[r2SCAN meta-GGA] IrY3O6 in R-3, absolute temperature 600 K: lattice contribution to the thermal conductivity along a within one grain of size 100 nm = 3.4 W/(m·K), κ_L along b in a single 100 nm grain = 3.4 W/(m·K), intragrain lattice thermal conductivity along c for a grain size of 100 nm = 2.5 W/(m·K)
[r2SCAN with spin–orbit coupling] Be2TeS in I-42d, p-type carriers: peak τ-scaled power factor σS²/τ at 300 K = 9.2 ×10¹⁰ W/(m K² s), peak τ-scaled power factor σS²/τ at 600 K = 29 ×10¹⁰ W/(m K² s), peak τ-scaled power factor σS²/τ at 900 K = 50 ×10¹⁰ W/(m K² s)
[r2SCAN meta-GGA] CrY6Si2S14 in P1: cell volume per atom = 20.7 Å3/atom
[r2SCAN+U and HSE06] Mn3O5B in Pbam: position of the strongest infrared absorption band = 1201 1/cm, intensity of the strongest IR band = 1471 km/mol, IR intensity summed over all modes = 7096 km/mol, highest polar LO phonon frequency = 1312 1/cm
[r2SCAN meta-GGA] B1 lithium fluoride, absolute temperature 300 K: 50% thermal conductivity accumulation frequency at 100 nm grain size = 202 1/cm, 90% thermal conductivity accumulation frequency at 100 nm grain size = 309 1/cm
[r2SCAN meta-GGA] perovskite calcium hafnium sulfide: atomization energy per atom with SOC = 5.42 eV/atom
[r2SCAN meta-GGA] Ga2SrBaSi2 in P-3m1: plasma energy ħω_p along a = 4.1 eV, plasma energy along the c axis = 2.5 eV
[r2SCAN and r2SCAN+rVV10] HgC4N2H4Cl2 in C2/m: low-frequency dielectric constant = 6.2
[r2SCAN with spin–orbit coupling] FePSe in P21/c (remark: The undoped crystal's own electrons and holes change the coefficient by 10 μV/K or more up to 10¹⁸ per cm³ at 300 K, up to 10²⁰ at 600 K and up to 10²⁰ at 900 K, and the second set's often at heavier doping and lower temperature too. Those values, of which some even have their sign reversed, hang on the gap, and on giving electrons and holes the same relaxation time. r2SCAN usually makes a gap too narrow. HSE06 gives these bands a gap of 0.94 eV): undoped σ/τ along the least conducting axis at 300 K = 0.0053 ×10¹⁸ per Ω m s, undoped σ/τ along the least conducting axis at 600 K = 0.25 ×10¹⁸ per Ω m s, undoped σ/τ along the least conducting axis at 900 K = 1.2 ×10¹⁸ per Ω m s
[DFT (PBEsol)] Al8Fe4La in I4/mmm: current-weighted MFP at 300 K = 4.6 nm, absolute value of the transport spin polarization = 0.0 %
[r2SCAN with spin–orbit coupling] monoclinic YLiO2, p-type carriers: 300 K Seebeck coefficient when doped to 1e+18 carriers per cubic centimeter = 747 uV/K, 300 K Seebeck coefficient when doped to 1e+19 carriers per cubic centimeter = 549 uV/K, 300 K Seebeck coefficient when doped to 1e+20 carriers per cubic centimeter = 354 uV/K, 300 K Seebeck coefficient when doped to 1e+21 carriers per cubic centimeter = 172 uV/K
[r2SCAN meta-GGA] Pb3Zn3WO14P2 in P321 (remark: without LO-TO splitting): highest Γ-point phonon frequency = 1067 1/cm
[r2SCAN meta-GGA] Cu2AlBS4 in I-4 (remark: signs depend on the cell's orientation): ionic part of the EO coefficient r51 = -0.01 pm/V, ionic part of the EO coefficient r13 = -0.03 pm/V, ionic part of the EO coefficient r63 = -0.01 pm/V, ionic part of the EO coefficient r41 = -0.46 pm/V
[r2SCAN meta-GGA] Lu2Sr3O6 in I4/mmm: relative change in cell parameter a (%) for a relative volume change of 1% = 0.29, percentage change in lattice constant c for a volume change of 1% = 0.41
[HSE06 hybrid DFT] AuSbS2 in C2/c: electronic part of the relative permittivity (ε_el) = 7.28, refraction index = 2.70, linear birefringence = 0.236, reflectance in the transparent region below the gap = 0.211, electronic polarisability = 16.2 Å³ per formula unit
[r2SCAN+rVV10 and r2SCAN] lithium tellurite (Li2TeO3) in C2/c: position of the strongest infrared absorption band = 716 1/cm, intensity of the strongest IR band = 606 km/mol, IR intensity summed over all modes = 2988 km/mol, highest polar LO phonon frequency = 817 1/cm
[r2SCAN+U] NiSb2O4 in P42/mbc, absolute temperature 300 K: lattice contribution to the thermal conductivity along a within one grain of size 100 nm = 2.1 W/(m·K), κ_L along b in a single 100 nm grain = 2.1 W/(m·K), intragrain lattice thermal conductivity along c for a grain size of 100 nm = 3.0 W/(m·K)
[r2SCAN meta-GGA] LaYO2CN2 in P3m1: vibrational free energy at 50 K = 81 meV/atom, vibrational free energy at 100 K = 79 meV/atom, vibrational free energy at 200 K = 69 meV/atom, vibrational free energy at 298 K = 52 meV/atom, vibrational free energy at 600 K = -36 meV/atom, vibrational free energy at 1000 K = -206 meV/atom
[r2SCAN+U] ilmenite-type NiMnO3 in R-3: mean linear expansion coefficient α at 1000 K = 9.4 ppm/K, mean linear expansion coefficient α at 1300 K = 9.5 ppm/K
[r2SCAN meta-GGA] matlockite-type barium hydride chloride, absolute temperature 300 K: κ_ph ∥ a = 4.1 W/(m·K), phonon thermal conductivity along b = 4.1 W/(m·K), lattice thermal conductivity along the c axis = 2.5 W/(m·K)
[r2SCAN meta-GGA] ReLi5O6 in C2/m: position of the strongest infrared absorption band = 292 1/cm, intensity of the strongest IR band = 1693 km/mol, IR intensity summed over all modes = 9890 km/mol, highest polar LO phonon frequency = 803 1/cm
[HSE06 with spin–orbit coupling] V2ScAgO7 in C2, p-type carriers: peak τ-scaled power factor σS²/τ at 300 K = 6.1 ×10¹⁰ W/(m K² s), peak τ-scaled power factor σS²/τ at 600 K = 9.2 ×10¹⁰ W/(m K² s), peak τ-scaled power factor σS²/τ at 900 K = 8.3 ×10¹⁰ W/(m K² s)
[r2SCAN with spin–orbit coupling] gallium sesquitelluride (Ga2Te3) in I41md, electrons in the conduction band (remark: The undoped crystal's own electrons and holes change the coefficient by 10 μV/K or more up to 10¹⁸ per cm³ at 900 K, and the second set's often at heavier doping and lower temperature too. Those values hang on the gap, and on giving electrons and holes the same relaxation time. r2SCAN usually makes a gap too narrow. HSE06 gives these bands a gap of 1.41 eV): maximum power factor per unit relaxation time (PF/τ) for Seebeck magnitudes ≥ 100 μV/K at 300 K = 12 ×10¹⁰ W/(m K² s)
[r2SCAN meta-GGA] cesium beryllium borate fluoride (CsBe2(BO3)F2) in R32: per-axis rms displacement of Cs atoms from equilibrium at 298 K = 0.153 angstrom, per-axis rms displacement of Be atoms from equilibrium at 298 K = 0.096 angstrom, per-axis rms displacement of B atoms from equilibrium at 298 K = 0.088 angstrom, per-axis rms displacement of O atoms from equilibrium at 298 K = 0.107 angstrom, per-axis rms displacement of F atoms from equilibrium at 298 K = 0.148 angstrom